cadmium chloride (R-3m, #166), -0.75% biaxial strain in the (0001) plane
functional: r2SCAN+D3(BJ)
strain energy per atom: 0.848 meV per atom
average in-plane stress (tensile positive): -0.538 GPa

SnSi2O6 (C222, #21), +0.8% biaxial strain in the (001) plane
functional: PBEsol
length of lattice vector a: 5.258 Å
unit cell dimension b: 9.630 Å
c: 5.810 Å
D_calc: 3.057 g cm⁻³
average distance from each atom to its closest neighbor: 1.656 Å
shortest Sn–X distance (X in the first shell): 1.929 Å

spinel tin nitride
functional: SevenNet-l3i5+D3(BJ) (machine-learned potential)
mean atomic volume: 13.4 Å^3/atom

ordered HgSe0.125S0.5Te0.375 (Cmm2, #35)
functional: PBEsol
E_form: 0.13 eV per atom

alpha-germanium telluride (R3m, #160), -1.5% biaxial strain in the (11-20) plane
functional: PBE
remark: without LO-TO splitting
highest optical phonon frequency at Γ: 133 cm^-1
measured: unstrained GeTe (rhombohedral, R3m): highest zone-centre phonon 122 cm⁻¹ (A1 mode, Raman)

GeBi2SeTe3 (Imm2)
functional: PET-OMat-S (machine-learned potential)
mean atomic volume: 34.1 Å^3/atom

SnAgCoSb (Pmn2_1, #31)
functional: PBE
mean atomic volume: 19.8 Å^3/atom

ordered In0.5Ga0.5Se (P-6m2, #187)
functional: HSE06@PBE
theoretical smallest valence-to-conduction band gap at the same k-point: 1.055 eV

CoNiSn8 (C222)
functional: vdW-DF-cx
lowest ω_opt(Γ) (< 0 if imaginary): 48.96 cm^-1

Al2CuNi2 (P3m1, #156)
functional: MACE-MPA-0 (machine-learned potential)
remark: without LO-TO splitting
highest optical phonon frequency at Γ: 362 cm^-1

indium oxide (C2/m, #12)
functional: r2SCAN
theoretical band gap: 1.56 eV
measured: In2O3 (cubic bixbyite, Ia-3): optical gap 3.75 eV

tetragonal lead titanate
functional: PBEsol
remark: doubtful
total (electronic + ionic) dielectric constant: 78.3
measured: static permittivity 200 (ceramic, approximate)